Computed values

## tetragonal La2CoNi3P4 [P-4m2, no. 115]
DFT-r2SCAN results
log moment slope with log volume: 0.99
hydrostatic bulk modulus: 135 GPa

## tetragonal IrPd8 [I4/mmm, no. 139]
DFT-r2SCAN results
log moment slope with log volume: 1.70
hydrostatic bulk modulus: 193 GPa